| crystal | space group | case | method | result |
|---|---|---|---|---|
| TiAu4 | I4/m | - | r2SCAN meta-GGA | density ρ 16.34 g/cm3; formation energy with respect to competing phases -12 meV per atom; DOS(EF) 0.38 per eV per atom |
| SnFeMnSe₃ | No. 2 | - | r²SCAN+rVV10 | density ρ 5.55 g/cm3; formation energy with respect to competing phases 82 meV per atom; cohesive energy (E_coh) 3.84 eV/atom |
| Rb2BaI4 | I-42d | - | r2SCAN meta-GGA | density ρ 4.30 g/cm3; formation energy with respect to competing phases 11 meV per atom; cohesive energy (E_coh) 3.10 eV/atom |
| HgGeMoBr6 | P-1 | - | r²SCAN+rVV10 | density ρ 4.75 g/cm3; formation energy with respect to competing phases 34 meV per atom; cohesive energy (E_coh) 2.80 eV/atom |
| PdGaF7 | C2 | - | r²SCAN+rVV10 | density ρ 4.94 g/cm3; formation energy with respect to competing phases 7 meV per atom; cohesive energy (E_coh) 3.59 eV/atom |
| GaIn₂AuO₅ | No. 187 | - | r2SCAN meta-GGA | density ρ 8.21 g/cm3; formation energy with respect to competing phases 11 meV per atom; cohesive energy (E_coh) 4.42 eV/atom |
| MgCaGe₂ | No. 11 | - | r2SCAN meta-GGA | density ρ 3.79 g/cm3; formation energy with respect to competing phases 89 meV per atom; cohesive energy (E_coh) 3.33 eV/atom; DOS(EF) 0.20 per eV per atom |
| Sc3Co4Pd2In3 | P-3m1 | - | r2SCAN meta-GGA | density ρ 7.94 g/cm3; formation energy with respect to competing phases 55 meV per atom; cohesive energy (E_coh) 4.32 eV/atom; DOS(EF) 0.36 per eV per atom |
| SnNiY₂Se₆ | No. 11 | - | r²SCAN+rVV10 | density ρ 5.94 g/cm3; cohesive energy (E_coh) 4.54 eV/atom |
| SnRu₄FeMnSb | No. 123 | - | r2SCAN meta-GGA | density ρ 10.57 g/cm3; formation energy with respect to competing phases 1 meV per atom; cohesive energy (E_coh) 5.03 eV/atom; DOS(EF) 0.55 per eV per atom |
| Zn₂FeHf | No. 156 | - | r2SCAN meta-GGA | density ρ 10.07 g/cm3; formation energy with respect to competing phases 63 meV per atom; cohesive energy (E_coh) 3.66 eV/atom; DOS(EF) 0.52 per eV per atom |
| Ta₂BiS₇ | No. 11 | - | r²SCAN+rVV10 | density ρ 6.05 g/cm3; formation energy with respect to competing phases 136 meV per atom; cohesive energy (E_coh) 4.81 eV/atom; DOS(EF) 0.45 per eV per atom |
| Sn₂ZnSb₂ | No. 194 | - | r²SCAN+rVV10 | density ρ 6.20 g/cm3; formation energy with respect to competing phases 175 meV per atom; cohesive energy (E_coh) 2.73 eV/atom; DOS(EF) 0.32 per eV per atom |
| AuCuGe | No. 129 | - | r2SCAN meta-GGA | density ρ 11.55 g/cm3; formation energy with respect to competing phases 113 meV per atom; cohesive energy (E_coh) 3.66 eV/atom; DOS(EF) 0.34 per eV per atom |
| Ru₃CaSr₅H₁₈ | No. 119 | - | r2SCAN meta-GGA | density ρ 4.15 g/cm3; formation energy with respect to competing phases 5 meV per atom; cohesive energy (E_coh) 3.36 eV/atom |
| ScNi₂ErO₅ | No. 2 | - | r²SCAN+U | density ρ 7.12 g/cm3; formation energy with respect to competing phases 35 meV per atom |
| Fe₂MnS₄ | No. 121 | - | r2SCAN meta-GGA | density ρ 3.33 g/cm3; cohesive energy (E_coh) 4.14 eV/atom |
| MnInO(AsO4) | P-1 | - | r²SCAN+U+rVV10 | density ρ 5.35 g/cm3; formation energy with respect to competing phases 4 meV per atom |
| SnCu₇ | No. 59 | without spin polarization | r2SCAN meta-GGA | density ρ 9.18 g/cm3; cohesive energy (E_coh) 3.78 eV/atom; DOS(EF) 0.289 per eV per atom |
| Ti₂NiTe₅ | No. 164 | - | r²SCAN+rVV10 | density ρ 6.66 g/cm3; formation energy with respect to competing phases 44 meV per atom; cohesive energy (E_coh) 4.04 eV/atom; DOS(EF) 0.41 per eV per atom |
| Bi₃LaO₆ | No. 15 | - | r²SCAN+rVV10 | density ρ 7.96 g/cm3; formation energy with respect to competing phases 27 meV per atom; cohesive energy (E_coh) 4.85 eV/atom |
| Nb₅Os₃K₈O₂₄ | No. 139 | - | r2SCAN meta-GGA | density ρ 5.81 g/cm3; formation energy with respect to competing phases 4 meV per atom; cohesive energy (E_coh) 5.57 eV/atom |
| NiGe2O5 | P21/c | - | r²SCAN+U | density ρ 6.17 g/cm3; formation energy with respect to competing phases 90 meV per atom |
| CuLa₂P₂O | No. 12 | - | r²SCAN+rVV10 | density ρ 5.82 g/cm3; cohesive energy (E_coh) 5.72 eV/atom |